Calculated properties

Formula, System, Method, Remark, Formation energy for EF in the middle of the band gap [eV], Equilibrium charge state for a mid-gap Fermi level [e]
hexagonal MoSi2, "Zn(i), μi = μi(pure element) for every species", r²SCAN with HSE06 band edges, an unsure finite-size correction; a lower state may be missing; not checked against measurements, 5.94, 2